Simulation summary

compound & space group & functional & bulk resistivity at room temperature [uOhm cm] \\
\hline
Cu$_4$RhTi & #216 & DFT (PBEsol) & 30 \\
Cu$_3$Pd & #194 & DFT (r2SCAN) & 3 \\
SnAgHf$_4$N$_2$ & #187 & DFT (r2SCAN) & 31 \\
Ta2Co & I4/mcm & DFT (r2SCAN) & 48 \\